TaNbS₅ [Pm, monoclinic] by rSCAN (remark: doubtful: it includes the strain energy of another functional's geometry) -> ΔE_f -0.7 eV/atom
Ge₅Si₃ [P3m1, trigonal], -3.6% [0001] uniaxial strain, lateral dimensions fixed by PBEsol -> strain-induced change in total energy 16.09 meV atom⁻¹, uniaxial stress (+ tensile, − compressive) -6.530 GPa
NbMoN₂ [P-6m2, hexagonal], under 20 GPa by PBE -> theoretical bandgap energy 0.0 eV
Co₃NiSi₈ [Pm-3m, cubic] by PBE -> near-Fermi-level density of states (DOS, window half-width ≈ 0.4 eV) 0.303 states/eV per atom
Cd4S3Te [R-3m] by PET-OMAD-S (machine-learned potential) -> lowest zone-center optical phonon frequency (negative if imaginary) 50.97 cm-1
MoGe [P2₁3, cubic] by PBEsol -> ΔE_f -0.2 eV/atom
ScAlN₂ [R-3m, rhombohedral] by TPSS (remark: without LO-TO splitting) -> highest phonon wavenumber at q = 0 (without LO–TO splitting) 679 cm-1
TaNb₄C₅ [R-3m, rhombohedral], lattice fixed to that of TaNb₄N₅ by PBE -> theoretical bandgap energy 0.0 eV
SrIr₂ [Fd-3m, cubic], uniaxially strained by -1.2% along [111] by PBE -> theoretical bandgap energy 0.0 eV; vs measured: unstrained SrIr2 (Laves, Fd-3m): band gap 0 eV (a metal, no gap)
AuBiTe₄ [P2/m, monoclinic] by PBEsol -> atomic volume 30 Å³ per atom
wurtzite aluminium antimonide [P6₃mc, hexagonal], +0.5% (11-20) biaxial strain by SevenNet-l3i5 (machine-learned potential) -> strain-induced change in total energy 0.360 meV atom⁻¹, direction-averaged in-plane stress σ_ip (positive for tension) 0.372 GPa
WMoS4 [P-6m2], +1% biaxial strain in the (0001) plane by PBE+D3(BJ) (remark: without LO-TO splitting) -> highest phonon wavenumber at q = 0 (without LO–TO splitting) 462 cm-1
α-aluminium hydride by PBEsol -> lowest zone-center optical phonon frequency (negative if imaginary) 287.6 cm-1, mean clamped-ion dielectric constant 5.050, orientationally averaged refractive index in the long-wavelength limit 2.247, refractive index difference n_e − n_o 0.044
Nb₃Mn₈Al [P3m1, trigonal], -3% (0001) biaxial strain by PET-OMat-S (machine-learned potential) -> atomic volume 13 Å³ per atom
La₂MnCoSi₂ [P-4m2, tetragonal], +2% (001) biaxial strain by PW91 -> magnetization M 0.1 μB/atom
TiV₂ [Fd-3m, cubic], uniaxially strained by -0.75% along [111] by r²SCAN -> near-Fermi-level density of states (DOS, window half-width ≈ 0.2 eV) 2.700 states/eV per atom, strain-induced change in total energy -0.230 meV atom⁻¹, uniaxial stress (+ tensile, − compressive) 0.552 GPa
B1 barium sulphide by PBE -> theoretical bandgap energy 2.4 eV; vs measured: band gap 3.78 eV (rock salt, indirect)
Al2ScN3 [P3m1] by HSE06 -> theoretical bandgap energy 4.3 eV
InGaBAs3 [P3m1] by PBE -> atomic volume 22 Å³ per atom
Zr₂Ag [I4/mmm, tetragonal] by r²SCAN -> near-Fermi-level density of states (DOS, window half-width ≈ 0.2 eV) 0.526 states/eV per atom, Fermi velocity averaged over the Fermi surface 4.376 10⁵ m/s
cubic CsPbF3 [Pm-3m] by MACE-MPA-0 (machine-learned potential) -> longitudinal sound velocity v_l (polycrystalline) 3.302 km/s, S-wave velocity of the polycrystalline material 1.743 km/s, θ_D from elastic constants 202.1 K
In3Ga2AlN6 [Cm], +0.5% uniaxial strain along [001] by LDA -> hole conductivity effective mass (directional harmonic mean) 0.265 mₑ
BaPbRu₂O₆ [I-42m, tetragonal] by SevenNet-l3i5 (machine-learned potential) -> atomic volume 13 Å³ per atom
Si₅GeN₈ [Cc, monoclinic], +1% (001) biaxial strain by r²SCAN -> atomic volume 11 Å³ per atom
Al₄PAs₃ [Amm2, orthorhombic], strained +5.4% in shear between [001] and [010] by MACE-MPA-0 (machine-learned potential) -> lowest zone-center optical phonon frequency (negative if imaginary) 80.49 cm-1
Sr₂Pt₅Mg₅ [Amm2, orthorhombic] by PET-OMAD-S (machine-learned potential) -> incompressibility 77 GPa
SnPt₃ [Pm-3m, cubic], lattice fixed to that of VPt₃ by PBEsol (remark: without LO-TO splitting) -> highest phonon wavenumber at q = 0 (without LO–TO splitting) 230 cm-1
MgScS₂I [I-4m2, tetragonal], +0.75% (001) biaxial strain by BLYP -> strain-induced change in total energy 0.439 meV atom⁻¹, direction-averaged in-plane stress σ_ip (positive for tension) 0.369 GPa
AgCu₂Au [P3m1, trigonal], +2.4% (10-10) biaxial strain by PET-MAD-S 1.6 (machine-learned potential) -> strain-induced change in total energy 8.111 meV atom⁻¹, direction-averaged in-plane stress σ_ip (positive for tension) 3.618 GPa
ZrTi2N3 [P-3m1], -1.5% uniaxial strain along [0001] by PBE -> unit-cell edge length a 3.105 Å, c-axis lattice parameter 7.452 Å, density 6.109 g/cc, average nearest-neighbor distance ⟨d_NN⟩ 2.165 Å, distance from nitrogen to the closest atom in its first coordination shell 2.145 Å, maximum first-shell bond length around nitrogen 2.250 Å
V₂Mo₂S₅Se₃ [P3m1, trigonal] by PBE+D3(BJ) -> near-Fermi-level density of states (DOS, window half-width ≈ 0.4 eV) 0.282 states/eV per atom, electron spin polarization in an energy window around E_F -11.84 %, maximum site-projected spin moment 0.749 Bohr magnetons
HfTi4Se10 [P-3m1] by LDA (remark: doubtful: the average over energy may be far from the value at the Fermi level itself, and can even change the other way) -> near-Fermi-level density of states (DOS, window half-width ≈ 0.4 eV) 0.320 states/eV per atom